C22H24Eu2O16 (P-1) / r2SCAN+rVV10 / elastic constant C44: 18.2 GPa / elastic constant C55: 4.6 GPa / elastic constant C66: 6.5 GPa / elastic constant C14: -0.8 GPa / elastic constant C15: 1.1 GPa / elastic constant C16: 2.6 GPa
LiAgGa2Se4 (I-4) / r2SCAN shifted to the HSE06 gap / calculated onset energy in excess of the band gap E_g: 0.11 eV / optical absorption edge at 10 μm⁻¹ (direct transitions only): 3.25 eV / α at 589 nm (direct transitions only): 0.00 per μm / ideal PCE at 0.5 μm absorber thickness (direct transitions only): 14.0 %
C4N4Te (P2_12_12_1) / r2SCAN+rVV10 / VB1–VB2 splitting: 0.00 eV
PbBeCrF6 (P1) / r2SCAN+U shifted to the HSE06 gap / optical absorption edge at 1 μm⁻¹ (direct transitions only): 4.05 eV / calculated onset energy in excess of the band gap E_g: 0.12 eV / optical absorption edge at 10 μm⁻¹ (direct transitions only): 7.61 eV / α at 589 nm (direct transitions only): 0.00 per μm / ideal PCE at 0.5 μm absorber thickness (direct transitions only): 0.0 %
V4AlC2P (P-6m2) / DFT-r2SCAN / elastic constant C11: 373 GPa / elastic constant C12: 84.4 GPa / elastic constant C13: 136 GPa / elastic constant C33: 358 GPa / elastic constant C44: 182 GPa
CaGa6Se10 (C2) / DFT-HSE06 / calculated E_g^dir: 2.45 eV / calculated band gap in the presence of spin-orbit coupling: 2.41 eV
RbNaO (P4/nmm) / DFT-r2SCAN / ∂E_g/∂p: 152 meV/GPa / calculated band gap volume deformation potential: -6.10 eV / calculated dE_g^dir/d ln V: -6.49 eV / bulk modulus under hydrostatic loading: 40.2 GPa
Y7PdBr12 (R-3) / r2SCAN+rVV10 / electron band mass: 1.50 m_0
pilsenite (Bi4Te3) / r2SCAN+rVV10 / interband ε_2 at 0.5 eV: 30 / interband ε_2 at 0.75 eV: 33 / interband ε_2 at 1 eV: 35 / interband ε_2 at 1.25 eV: 39 / interband ε_2 at 1.5 eV: 45 / interband ε_2 at 2 eV: 57
BaNiS2 (P4/nmm) / DFT-r2SCAN / interband ε_2 at 0.5 eV: 14 / interband ε_2 at 0.75 eV: 4.2 / interband ε_2 at 1 eV: 1.6 / interband ε_2 at 1.25 eV: 7.9 / interband ε_2 at 1.5 eV: 9.5 / interband ε_2 at 2 eV: 3.1
Cs4BiSbCl12 (I4_1/amd), 121Sb Mössbauer spectroscopy / r2SCAN+rVV10 / δ(Sb) relative to InSb: 4.23 mm/s / signed quadrupole coupling constant (QCC) of Sb: -0.22 mm/s / principal EFG component V_zz at the Sb site: 0.49 ×10²¹ V/m² / asymmetry parameter of the electric field gradient at Sb: 0.00
LuCuAs2 (P4/nmm) / DFT-r2SCAN / ρλ figure of merit along the worst transport axis: 217 ×10⁻¹⁶ Ω m²
BaSr3Au (Pm-3m) / DFT-r2SCAN / average QTAIM atomic volume of Ba: 57.5 Å^3 / average QTAIM atomic volume of Sr: 40.8 Å^3 / average QTAIM atomic volume of Au: 64.5 Å^3
MgCuAgAu (P4/nmm) / DFT-r2SCAN / Fermi-level DOS projected onto Cu 3d orbitals (per eV per Cu atom): 0.083 / Fermi-level DOS projected onto Ag 4d orbitals (per eV per Ag atom): 0.035 / Fermi-level DOS projected onto Au 5d orbitals (per eV per Au atom): 0.052
Gd2Si2O7 (P4_12_12) / r2SCAN shifted to the HSE06 gap / refractive index perpendicular to the c axis at 589 nm: 1.79 / n_c(589 nm): 1.77
SeO2 (P42/mbc) / GW (G0W0@r2SCAN) / calculated E_g^dir: 6.11 eV / VBM quasiparticle weight Z: 0.76 / quasiparticle weight at the conduction band minimum: 0.81 / calculated band gap in the presence of spin-orbit coupling: 5.81 eV / calculated smallest same-k valence-to-conduction gap with SOC: 6.10 eV
Li4CrAsO6 (C2) / r2SCAN+U / valence-band separation E_v1 − E_v2 within the VBM spin channel: 0.05 eV
La3GaOS5 (Pnma) / DFT-r2SCAN / elastic constant C11: 123 GPa / elastic constant C12: 48.5 GPa / elastic constant C13: 41.0 GPa / elastic constant C22: 141 GPa / elastic constant C23: 55.7 GPa / elastic constant C33: 129 GPa
PtTeSe (P3m1) / r2SCAN+rVV10 / B/G ratio: 1.67 / speed of longitudinal sound waves: 3.29 km/s / transverse sound velocity: 1.90 km/s / average sound speed v_avg: 2.11 km/s / θ_Debye: 222 K / theoretical minimum κ_L: 0.49 W m⁻¹ K⁻¹
Na2NpO3 (C2/m) / r2SCAN shifted to the HSE06 gap / refractive index along c* at a wavelength of 589 nm: 1.78 / index of refraction at 589 nm along a principal axis tilted 22° from b: 1.93 / refractive index for 589 nm light polarised at an angle of 22° to the a-axis: 1.96
Ir2Sn3 (P6_3/mmc) / DFT-r2SCAN / DOS at the Fermi level (SOC included): 0.35 per eV per atom
MgTa2S4 (Imm2) / DFT-HSE06 / calculated E_gap: 0.52 eV
TiP2Se6 (Fdd2) / r2SCAN+rVV10 shifted to the HSE06 gap / a-axis refractive index at 589 nm: 3.15 / refractive index n along [010] at λ = 589 nm: 3.46 / n_c(589 nm): 3.78
RbMn5Se8 (C2/m) / DFT-r2SCAN / V/N: 22.7 Å3/atom
Ag3Cl3F2 (Cm) / DFT-r2SCAN / Ag 4d orbital occupancy per atom: 9.6 / band center ε_4d − E_VBM of occupied Ag states: -2.74 eV / Cl 3p orbital occupancy per atom: 5.4 / band center ε_3p − E_VBM of occupied Cl states: -3.19 eV / F 2p orbital occupancy per atom: 5.7 / band center ε_2p − E_VBM of occupied F states: -3.14 eV
CoPd2Sn4 (R-3m) / DFT-r2SCAN / formation energy per atom: -0.20 eV per atom
C8H6Cu2I2N2 (P2_1/c) / r2SCAN+rVV10 / E above hull: 208 meV per atom / cohesive energy of the solid: 4.85 eV per atom / crystal density: 3.30 g cm⁻³ / formation energy with SOC: -0.024 eV per atom
Sc2Mg2Zr (I4/mmm) / DFT-r2SCAN / V/N: 23.5 Å3/atom
PtZnAl (Cmcm) / DFT-r2SCAN / average QTAIM charge of Pt: -2.35 e / average QTAIM charge of Zn: 0.37 e / average QTAIM charge of Al: 1.97 e
Ba3Mg8Ag3 (Immm) / DFT-r2SCAN / reflectance at a wavelength of 450 nm: 60 % / reflectance at a wavelength of 550 nm: 69 % / reflectance at a wavelength of 633 nm: 73 % / reflectance at a wavelength of 650 nm: 74 %
Hg5At2 (C2/m) / DFT-HSE06 / calculated E_g^dir: 0.79 eV / calculated band gap in the presence of spin-orbit coupling: 0.21 eV / calculated smallest same-k valence-to-conduction gap with SOC: 0.55 eV
Ni3Ir2Zn2 (C2/m) / DFT-r2SCAN / total magnetic moment per atom: 0.33 Bohr magnetons per atom